First-principles data

r²SCAN on HSE06 geometries gives the (Mg_In + Ti_In) complex in bixbyite In2O3 [Ia-3, #206] (charge +1, spin 1/2, on the In site with 6 O at a mean 2.18 Å and the In site with 6 O at a mean 2.19 Å, about C1 symmetry, nucleus: In with 6 O at 2.15 to 2.32 Å, 3.65 Å from the atom with the most spin) (remark: a lower, rearranged state exists) a quadrupole coupling eQVzz/h of ¹¹⁵In of 170 MHz and a net spin on the atom (in its Voronoi cell) of -0.002 electrons.